{"compound": "BaSrGeAs2", "space_group": "P21", "method": "mBEEF", "remark": "doubtful: it includes the strain energy of another functional's geometry", "enthalpy of mixing ΔH_mix from the P21/c end members Ba2GeAs2 and Sr2GeAs2 [meV atom⁻¹]": 7.662}